r²SCAN ΔSCF on r²SCAN+rVV10 geometries run on Ru(0001)-(2×2) with 0.25 ML of O in hcp sites, surface Ru atom (bonded to 9 Ru, and to Se of the adsorbate; 1.2 Å below the adsorbate-free surface's top heavy atom) beside intact adsorbed H2Se, at a coverage of 0.99/nm² (remark: its lab check passed, but had no case like this; at best metastable, as a reacted form is lower) finished: core-level Ru 3d5/2 binding energy (from the Fermi level, calibrated to one measured line) = 279.63 eV, core-level Ru 3d5/2 binding-energy shift (relative to the substrate's own line) = -0.37 eV, initial-state part of the Ru 3d5/2 shift (relative to the substrate's own line) = -0.39 eV, final-state (screening) part of the Ru 3d5/2 shift (relative to the substrate's own line) = 0.02 eV
r²SCAN ΔSCF on r²SCAN+rVV10 geometries run on bare RuAl(110), surface Ru atom (bonded to H, 6 Al and 4 Ru; level with the adsorbate-free surface's top heavy atom; one of 2 alike) beside reacted Pt(MeCp)Me3 (split into C8H12Pt (on Al and Ru), CH3 (on Al and Ru) and H (on Ru)), coverage 1.00 per nm² (remark: its lab check passed, but had no case like this; its calibration, in a metal, may not carry over; other products may be lower) finished: core-level Ru 3d5/2 binding energy (from the Fermi level, calibrated to one measured line) = 278.55 eV